DFT results

compound  symmetry  case  functional  remark  result
tetragonal tungstic oxide  No. 129  -0.75% biaxial strain in the (001) plane  PET-OMat-S (machine-learned potential)  -  lowest optical phonon frequency at Γ (imaginary shown as negative) -83.66 cm-1
ordered InP0.5As0.5  No. 156  +3% biaxial strain in the (0001) plane  DFT (r2SCAN)  without LO-TO splitting  ω_max(Γ) 318 cm-1
Ge3Hf3N8  P-6  -2% biaxial strain in the (0001) plane  DFT-PBEsol  -  CBM effective mass 0.31 m_0
H2FeO2  -  free-standing 2D crystal, -0.5% biaxial strain in its plane  DFT-PBEsol  -  lowest optical phonon frequency at Γ (imaginary shown as negative) 233.5 cm-1